First-principles data

## Hf2CoN (Cmcm, orthorhombic), ε = -2.4% along [010], all other strain components zero
DFT (PBEsol) results
softest optical mode frequency at q = 0 (negative if unstable): 59.82 1/cm

## ScPt2Zn (I4/mmm), -0.75% uniaxial strain along [100]
DFT (PBEsol) results
softest optical mode frequency at q = 0 (negative if unstable): 103.3 1/cm

## Lu2RuNi3 (R-3m, rhombohedral), biaxially strained by -1.2% in the (10-10) plane
r2SCAN meta-GGA results
softest optical mode frequency at q = 0 (negative if unstable): 101.3 1/cm

## Cu4Al3 (Immm, orthorhombic)
PET-OMat-S (machine-learned potential) results
softest optical mode frequency at q = 0 (negative if unstable): 105.0 1/cm